aqueous species MoOF2(OH)2⁻, distorted trigonal bipyramidal, doublet by ωB97M-V/SMD//B3LYP-D4 with no outer waters → partial charge on Mo from IAO population analysis 1.89 e, mean IAO charge of the coordinated fluorine atoms -0.63 e, q_IAO(O_oxo) -0.65 e, ⟨q_IAO⟩ of the OH ligands -0.50 e, IAO charge on the most positive H 0.392 e, integrated spin density on Mo 0.96
monolayer PtSe2 on a polar monolayer of CuInP2Se6, √3×√3 on 1×1 cells, rotated by 30°, the polar layer strained to fit, the polar layer's dipole away from PtSe2, which lies on its side without the Cu by HSE06 on r2SCAN+rVV10 geometries (remark: not checked against measurements) → energy of the PtSe2 valence-band top with respect to the polar layer's valence-band top 0.425 eV, valence-band maximum (VBM) energy of PtSe2 aligned to the vacuum beneath the polar layer -5.596 eV, E_CBM(PtSe2) − E_CBM(polar layer) 0.254 eV, conduction-band minimum (CBM) energy of PtSe2, with the vacuum level below the polar layer set to zero -3.651 eV